First-principles data

formula, symmetry, theory, result
La2GaGe (lanthanum gallium germanide), P21/m, r2SCAN, plasma frequency 2.19 eV; rms Fermi velocity 3.81 ×10⁵ m/s; resistivity times mean free path 41.0 ×10⁻¹⁶ Ω m²; lowest plasma frequency 1.01 eV; highest plasma frequency 3.14 eV; resistivity times mean free path along best axis 20.7 ×10⁻¹⁶ Ω m²
CaCu3Ga5, Cmcm, r2SCAN, plasma frequency 4.53 eV; rms Fermi velocity 6.92 ×10⁵ m/s; resistivity times mean free path 17.7 ×10⁻¹⁶ Ω m²; lowest plasma frequency 4.03 eV; highest plasma frequency 5.09 eV; resistivity times mean free path along best axis 14.3 ×10⁻¹⁶ Ω m²
Sc-Ti-Ga compound ScTi5Ga6, C2/m, r2SCAN, plasma frequency 3.51 eV; rms Fermi velocity 3.55 ×10⁵ m/s; resistivity times mean free path 16.0 ×10⁻¹⁶ Ω m²; lowest plasma frequency 2.98 eV; highest plasma frequency 3.81 eV; resistivity times mean free path along best axis 13.7 ×10⁻¹⁶ Ω m²
Mg-Pt-Sn compound Mg5Pt6Sn, Cmmm, r2SCAN, plasma frequency 6.22 eV; rms Fermi velocity 10.6 ×10⁵ m/s; resistivity times mean free path 14.3 ×10⁻¹⁶ Ω m²; lowest plasma frequency 5.01 eV; highest plasma frequency 7.79 eV; resistivity times mean free path along best axis 8.99 ×10⁻¹⁶ Ω m²
Ta-Mn-Fe compound TaMnFe4, F-43m, r2SCAN, plasma frequency 3.36 eV; rms Fermi velocity 3.47 ×10⁵ m/s; resistivity times mean free path 16.9 ×10⁻¹⁶ Ω m²; spin polarisation of current 23 %
Zr-Pd-Ga compound ZrPdGa, Pnma, r2SCAN, plasma frequency 2.88 eV; rms Fermi velocity 3.81 ×10⁵ m/s; resistivity times mean free path 24.0 ×10⁻¹⁶ Ω m²; lowest plasma frequency 1.42 eV; highest plasma frequency 4.54 eV; resistivity times mean free path along best axis 9.99 ×10⁻¹⁶ Ω m²
Ca-Sc-Ga compound CaScGa, P4/nmm, r2SCAN, plasma frequency 0.61 eV; rms Fermi velocity 1.83 ×10⁵ m/s; resistivity times mean free path 320 ×10⁻¹⁶ Ω m²; lowest plasma frequency 0.53 eV; highest plasma frequency 0.64 eV; resistivity times mean free path along best axis 280 ×10⁻¹⁶ Ω m²
SrLaRu2Si2 (strontium lanthanum ruthenium silicide), P4mm, r2SCAN, plasma frequency 2.67 eV; rms Fermi velocity 3.18 ×10⁵ m/s; resistivity times mean free path 23.5 ×10⁻¹⁶ Ω m²; lowest plasma frequency 2.56 eV; highest plasma frequency 2.88 eV; resistivity times mean free path along best axis 19.7 ×10⁻¹⁶ Ω m²
Ho-Fe-Ga compound Ho2FeGa8, P4/mmm, r2SCAN, plasma frequency 3.66 eV; rms Fermi velocity 5.38 ×10⁵ m/s; resistivity times mean free path 21.3 ×10⁻¹⁶ Ω m²; lowest plasma frequency 3.55 eV; highest plasma frequency 3.72 eV; resistivity times mean free path along best axis 20.5 ×10⁻¹⁶ Ω m²
Ta-V-W compound TaVW2, F-43m, r2SCAN, plasma frequency 7.44 eV; rms Fermi velocity 6.18 ×10⁵ m/s; resistivity times mean free path 6.18 ×10⁻¹⁶ Ω m²
TaNbInC (tantalum niobium indium carbide), P-6m2, r2SCAN, plasma frequency 4.31 eV; rms Fermi velocity 5.26 ×10⁵ m/s; resistivity times mean free path 15.1 ×10⁻¹⁶ Ω m²; lowest plasma frequency 2.99 eV; highest plasma frequency 4.84 eV; resistivity times mean free path along best axis 12.5 ×10⁻¹⁶ Ω m²
SrPdGa, Pnma, r2SCAN, plasma frequency 3.56 eV; rms Fermi velocity 4.31 ×10⁵ m/s; resistivity times mean free path 17.9 ×10⁻¹⁶ Ω m²; lowest plasma frequency 3.06 eV; highest plasma frequency 4.16 eV; resistivity times mean free path along best axis 14.0 ×10⁻¹⁶ Ω m²
Sr2GaAsN, P21/m, r2SCAN, plasma frequency 1.90 eV; rms Fermi velocity 3.61 ×10⁵ m/s; resistivity times mean free path 50.9 ×10⁻¹⁶ Ω m²; lowest plasma frequency 1.10 eV; highest plasma frequency 2.60 eV; resistivity times mean free path along best axis 27.8 ×10⁻¹⁶ Ω m²
Rh-Zn compound RhZn5, P-62m, r2SCAN, plasma frequency 7.01 eV; rms Fermi velocity 8.54 ×10⁵ m/s; resistivity times mean free path 8.83 ×10⁻¹⁶ Ω m²; lowest plasma frequency 6.41 eV; highest plasma frequency 8.08 eV; resistivity times mean free path along best axis 7.08 ×10⁻¹⁶ Ω m²
Ca-Rh-Pt compound Ca8Rh2Pt, Cm, r2SCAN, plasma frequency 2.56 eV; rms Fermi velocity 3.39 ×10⁵ m/s; resistivity times mean free path 26.8 ×10⁻¹⁶ Ω m²; lowest plasma frequency 2.29 eV; highest plasma frequency 2.98 eV; resistivity times mean free path along best axis 20.7 ×10⁻¹⁶ Ω m²
ordered Ba0.25Sr0.75In, P4/mmm, r2SCAN, plasma frequency 4.19 eV; rms Fermi velocity 7.12 ×10⁵ m/s; resistivity times mean free path 21.8 ×10⁻¹⁶ Ω m²; lowest plasma frequency 3.48 eV; highest plasma frequency 4.50 eV; resistivity times mean free path along best axis 18.6 ×10⁻¹⁶ Ω m²
Ag3F4 (silver fluoride), I4/mmm, r2SCAN, plasma frequency 2.41 eV; rms Fermi velocity 2.39 ×10⁵ m/s; resistivity times mean free path 22.8 ×10⁻¹⁶ Ω m²; lowest plasma frequency 2.38 eV; highest plasma frequency 2.46 eV; resistivity times mean free path along best axis 21.9 ×10⁻¹⁶ Ω m²
Ca-Zn-Ga-Al compound CaZn2GaAl, Imm2, r2SCAN, plasma frequency 5.93 eV; rms Fermi velocity 8.55 ×10⁵ m/s; resistivity times mean free path 12.4 ×10⁻¹⁶ Ω m²; lowest plasma frequency 5.75 eV; highest plasma frequency 6.06 eV; resistivity times mean free path along best axis 12.3 ×10⁻¹⁶ Ω m²
LaPd3Ge, Cmcm, r2SCAN, plasma frequency 3.59 eV; rms Fermi velocity 4.15 ×10⁵ m/s; resistivity times mean free path 17.2 ×10⁻¹⁶ Ω m²; lowest plasma frequency 2.90 eV; highest plasma frequency 4.44 eV; resistivity times mean free path along best axis 12.5 ×10⁻¹⁶ Ω m²
ordered RhSb0.5As0.5, Pmc21, r2SCAN, plasma frequency 2.90 eV; rms Fermi velocity 3.68 ×10⁵ m/s; resistivity times mean free path 25.2 ×10⁻¹⁶ Ω m²; lowest plasma frequency 2.29 eV; highest plasma frequency 3.18 eV; resistivity times mean free path along best axis 21.5 ×10⁻¹⁶ Ω m²
K3ScZr2S6 (potassium scandium zirconium sulfide), C2/m, r2SCAN, plasma frequency 2.89 eV; rms Fermi velocity 4.24 ×10⁵ m/s; resistivity times mean free path 25.4 ×10⁻¹⁶ Ω m²; lowest plasma frequency 1.03 eV; highest plasma frequency 3.48 eV; resistivity times mean free path along best axis 17.5 ×10⁻¹⁶ Ω m²
Sr2InTeO6, P21/c, r2SCAN, plasma frequency 2.72 eV; rms Fermi velocity 5.27 ×10⁵ m/s; resistivity times mean free path 36.5 ×10⁻¹⁶ Ω m²; lowest plasma frequency 2.56 eV; highest plasma frequency 2.90 eV; resistivity times mean free path along best axis 31.7 ×10⁻¹⁶ Ω m²
YbPd5Ga2, I4/mmm, r2SCAN, plasma frequency 3.62 eV; rms Fermi velocity 2.58 ×10⁵ m/s; resistivity times mean free path 15.9 ×10⁻¹⁶ Ω m²; lowest plasma frequency 3.26 eV; highest plasma frequency 3.79 eV; resistivity times mean free path along best axis 15.2 ×10⁻¹⁶ Ω m²
Ba3Zn2Ge2, C2/m, r2SCAN, plasma frequency 1.93 eV; rms Fermi velocity 2.95 ×10⁵ m/s; resistivity times mean free path 43.8 ×10⁻¹⁶ Ω m²; lowest plasma frequency 1.47 eV; highest plasma frequency 2.28 eV; resistivity times mean free path along best axis 32.3 ×10⁻¹⁶ Ω m²
Tl5Cd2Cl12 (thallium cadmium chloride), C2/m, r2SCAN+rVV10, plasma frequency 0.67 eV; rms Fermi velocity 1.13 ×10⁵ m/s; resistivity times mean free path 135 ×10⁻¹⁶ Ω m²; lowest plasma frequency 0.29 eV; highest plasma frequency 1.04 eV; resistivity times mean free path along best axis 60.2 ×10⁻¹⁶ Ω m²
Zr-Pd-Sn compound ZrPd6Sn, P4/mmm, r2SCAN, plasma frequency 3.40 eV; rms Fermi velocity 5.88 ×10⁵ m/s; resistivity times mean free path 25.7 ×10⁻¹⁶ Ω m²; lowest plasma frequency 3.23 eV; highest plasma frequency 3.49 eV; resistivity times mean free path along best axis 24.4 ×10⁻¹⁶ Ω m²
Pd-Ag-Au compound Pd2Ag4Au3, C2/m, r2SCAN, plasma frequency 6.09 eV; rms Fermi velocity 9.44 ×10⁵ m/s; resistivity times mean free path 13.1 ×10⁻¹⁶ Ω m²; lowest plasma frequency 5.91 eV; highest plasma frequency 6.27 eV; resistivity times mean free path along best axis 12.5 ×10⁻¹⁶ Ω m²
Ba-Mg-Pt compound BaMg3Pt, Pm-3m, r2SCAN, plasma frequency 3.32 eV; rms Fermi velocity 5.05 ×10⁵ m/s; resistivity times mean free path 25.7 ×10⁻¹⁶ Ω m²; spin polarisation of current 16 %
Mg-Al compound Mg8Al3, P-1, r2SCAN, plasma frequency 4.96 eV; rms Fermi velocity 7.55 ×10⁵ m/s; resistivity times mean free path 16.2 ×10⁻¹⁶ Ω m²; lowest plasma frequency 4.71 eV; highest plasma frequency 5.24 eV; resistivity times mean free path along best axis 14.8 ×10⁻¹⁶ Ω m²
CrTeSe, C2/m, r2SCAN+rVV10, plasma frequency 3.34 eV; rms Fermi velocity 4.57 ×10⁵ m/s; resistivity times mean free path 21.8 ×10⁻¹⁶ Ω m²; lowest plasma frequency 2.65 eV; highest plasma frequency 4.09 eV; resistivity times mean free path along best axis 14.5 ×10⁻¹⁶ Ω m²
Ba2PdPt4As3 (barium palladium platinum arsenide), P-4m2, r2SCAN, plasma frequency 3.61 eV; rms Fermi velocity 4.66 ×10⁵ m/s; resistivity times mean free path 18.0 ×10⁻¹⁶ Ω m²; lowest plasma frequency 2.64 eV; highest plasma frequency 4.01 eV; resistivity times mean free path along best axis 14.9 ×10⁻¹⁶ Ω m²
V-Ni-Pt compound VNi6Pt, P-6m2, r2SCAN, plasma frequency 3.56 eV; rms Fermi velocity 2.35 ×10⁵ m/s; resistivity times mean free path 10.8 ×10⁻¹⁶ Ω m²; lowest plasma frequency 3.52 eV; highest plasma frequency 3.59 eV; resistivity times mean free path along best axis 9.83 ×10⁻¹⁶ Ω m²